Computed values

amorphous GaZnO_x (Ga/Zn = 1/1), O atom (neighbours Ga at 1.87 Å (which has 4 O), Zn at 1.90 Å (3 O), Zn at 1.97 Å (4 O), Zn at 2.15 Å (4 O); 2.75 Å from the defect) at an O vacancy (charge +2; the missing O was bonded to 4 Zn; nearest metals Zn at 2.3 Å, Zn at 2.5 Å, Zn at 2.7 Å, Zn at 2.7 Å and Ga at 3.3 Å), broadened by 1 eV, energy scale aligned to the experimental peak of ZnO by r2SCAN with half a core hole (remark: not checked against measurements; a learned potential made the glass) → oxygen K-edge photoabsorption cross section at peak 1 of 5 1.00 Mb, maximum cross-section σ_max of O K-edge absorption peak 2 of 5 1.00 Mb, O K-edge absorption cross section at the 3rd of 5 peaks 1.01 Mb, absolute height of the 4th of 5 oxygen K-edge XAS peaks 0.65 Mb, absolute height of the 5th of 5 oxygen K-edge XAS peaks 0.69 Mb
amorphous InGaZnO_x (In/Ga/Zn molar ratio 2/3/1), O atom (neighbours Ga at 1.96 Å (which has 5 O), In at 2.10 Å (6 O), In at 2.28 Å (6 O), In at 2.37 Å (6 O)), defect-free quenched configuration #3, spectral broadening 1 eV, measured ZnO peak used as the energy calibration standard by r2SCAN with half a core hole (remark: not checked against measurements; a learned potential made the glass) → oxygen K-edge photoabsorption cross section at peak 1 of 2 1.05 Mb, maximum cross-section σ_max of O K-edge absorption peak 2 of 2 1.14 Mb
amorphous GaZnO_x (Ga/Zn = 1/2), O atom (neighbours Zn at 1.97 Å (which has 4 O), Zn at 1.99 Å (4 O), Ga at 2.06 Å (5 O), Zn at 2.11 Å (5 O); 2.62 Å from the defect) at an O vacancy (charge +2; the missing O was bonded to 4 Zn; nearest metals Zn at 2.2 Å, Zn at 2.6 Å, Zn at 3.0 Å, Ga at 3.1 Å and Zn at 3.2 Å), broadened by 1 eV, energy scale aligned to the experimental peak of ZnO by r2SCAN with a full core hole (remark: not checked against measurements; a learned potential made the glass) → oxygen K-edge photoabsorption cross section at peak 1 of 3 1.20 Mb, maximum cross-section σ_max of O K-edge absorption peak 2 of 3 0.67 Mb, O K-edge absorption cross section at the 3rd of 3 peaks 0.47 Mb
amorphous In-Zn oxide (In:Zn = 5:1), O atom (neighbours In at 2.11 Å (which has 4 O), In at 2.15 Å (6 O), In at 2.18 Å (5 O), In at 2.38 Å (6 O)), defect-free, quenched sample 1, 1 eV broadening, energy scale calibrated to ZnO's measured peak by r2SCAN with half a core hole (remark: not checked against measurements; a learned potential made the glass) → oxygen K-edge photoabsorption cross section at peak 1 of 3 1.26 Mb, maximum cross-section σ_max of O K-edge absorption peak 2 of 3 1.05 Mb, O K-edge absorption cross section at the 3rd of 3 peaks 0.52 Mb